Calculated properties

Formula, System, Functional, Remark, Result
amorphous InGaZnO₄ with a low mass density of 4.75 g cm⁻³, "O atom (neighbours Ga at 1.86 Å (which has 4 O), Ga at 1.86 Å (4 O), Zn at 2.03 Å (4 O)), defect-free, quenched sample 3, 1 eV broadening, energy scale calibrated to ZnO's measured peak", LAK with a full core hole on r2SCAN geometries, not checked against measurements; a learned potential made the glass, peak cross-section of the O K-edge absorption (the only peak) 1.24 Mb
amorphous SiO₂ with 4.1 OH per 100 Å² of surface, "reaction [C4H9O3P]H* + MoF6 → [C4H9O3P]MoF5* + HF at a full inhibitor layer of butylphosphonic acid (bound by BuPO3H2 + OH* → PC4H10O3* + H2O; 3.4 per nm²), less one molecule per cell,, 1.45 nm² cell", r2SCAN+rVV10, not checked against measurements; one patch of a glass that a learned potential made; the separated products may be too high; the slab has a lower form, reaction energy (from the separated reactants to the separated products) 0.38 eV
amorphous HfO₂ with 6.7 OH per 100 Å² of surface, "reaction [C4H4N]* + HfCl4 → Cl* + [C4H4N]HfCl3 at a full inhibitor layer of pyrrole (bound by pyrrole + OH* → C4H4N* + H2O; 3.3 per nm²), less one molecule per cell,, 1.19 nm² cell, gas at 10 Pa", transition-state theory on r2SCAN+rVV10, "not checked against measurements; from a constrained structure, not a true saddle; one patch of a glass that a learned potential made; the products lie above the transition state; with estimated vibrations", Arrhenius activation energy of the reaction from the adsorbed state (250 °C) 1.36 eV; log10 of the prefactor of the reaction from the adsorbed state in s⁻¹ (250 °C) 13.1; log10 of the rate constant of the reaction from the adsorbed state in s⁻¹ (250 °C) 0.0; log10 of the reaction probability per collision (250 °C) 0.0
"Pca2₁ Hf₀.₅Zr₀.₅O₂ with 6.25% La on cation sites, compensated by vacancies on 1.56% of O sites", "(111) film at +2% biaxial strain, one quasi-random Hf15Zr15La2O63 cell, single domain, axis 1 the long one and 3 along the polarization as counted from fluorite", r2SCAN+rVV10, not checked against measurements, elastic constant C44 76 GPa; elastic constant C55 61 GPa; elastic constant C66 96 GPa
"β-Si₃N₄(0001) (NH₂: 6.0 nm⁻², NH: 6.0 nm⁻²)", "gain peak (mostly the N-H stretch of hydrogen-bonded NH bonded to Hf and Si) in the infrared difference spectrum (after less before, reacting groups only, field normal to the surface, 20 cm-1 line width) of the step N-H* + HfCp(NMe2)3 → N-Hf(C5H5)(NMe2)2* + HNMe2, 1.5 nm² cell", r2SCAN+rVV10, not checked against measurements; the product may have lower forms, "infrared intensity gained (per cell, as that of one line of the same height) 42 km/mol"
gaseous IrCl(NH2), name: amidochloroiridium, r2SCAN-D4//ωB97X-D3(BJ), a ground state's spin is unsure, electronic energy of the quartet relative to the doublet 0.07 eV
hydroxylated (0001) surface of α-Al₂O₃ with a bridging OH density of 15.3 nm⁻², "Al atom (in AlClHO; bonded to O and Cl, and to 3 O of the surface) of the adsorbed product of the step O-AlCl2* + H2O → O-AlCl(OH)* + HCl (earlier: AlCl3 monomer binds at O-H and loses Cl as HCl), coverage 0.73 per nm²", PBEsol ΔSCF on r2SCAN+rVV10 geometries, "its lab check passed, but had no case like this; its calibration, in a metal, may not carry over; the product may have lower forms", "core-level Al 2p3/2 binding energy (from the vacuum level of the adsorbate-free surface, calibrated to one measured line) 78.00 eV"
"threefold-coordinated Si atom bonded to two Si and one O, close to the interface of HfO₂/SiO₂ on Si(001)", "0.5 Å into the Si from interface 4, the lower (001) face of Si against SiO2, total charge 0, reaction: Si-H → bare Si + H in a nearby bond", HSE06 + transition-state theory with a kT/h prefactor, one path at one site in one model; the bonds that change differ from those named; this method missed its lab check, log10 of the zero-point-corrected forward rate per second (at 125 °C) -22.4; log10 of the zero-point-corrected forward rate per second (at 400 °C) -7.8; log10 of the zero-point-corrected reverse rate per second (at 125 °C) 1.6; log10 of the zero-point-corrected reverse rate per second (at 400 °C) 6.4